HISS gives N-doped amorphous In-Zn-O (one N_O, In:Zn = 2:1) (O site, d(In–O) = 2.04, 2.05, 2.11 Å in the defect-free cell) (remark: a learned potential made the glass; not checked against measurements, and a related check on crystals missed; one site in one model; includes a lasting rearrangement of the glass) an E_CBM - E(+1/-1) of 1.17 eV and an E(+1/-1) - E_VBM of 1.60 eV.